Calculated properties

compound	symmetry	case	method	result
rhombohedral Cu₃TaS₃Te	R3m, rhombohedral	-	r²SCAN	elastic constant C33 75.11 GPa; elastic constant C44 32.55 GPa; Poisson's ratio (Hill average) 0.237; longitudinal speed of sound in a polycrystal 3.730 km/s; transverse speed of sound in a polycrystal 2.190 km/s; elastic Debye temperature 257.6 K
tetragonal LiAgAl₂Se₄	I4̄, tetragonal	-	GGA-PBEsol	volume 23.4 Å³ per atom
monoclinic TiMoReSe₆	Cm, monoclinic	-3.6% (010) biaxial strain	HSE	density of states within about 0.2 eV of the Fermi level 0.116 states/eV per atom
tetragonal ordered In₀.₅Ga₀.₅Sb	P4/mmm, tetragonal	+2% axial strain in the [110] direction	LDA	density of states within about 0.2 eV of the Fermi level 0.601 states/eV per atom; mean Fermi velocity 8.490 10⁵ m/s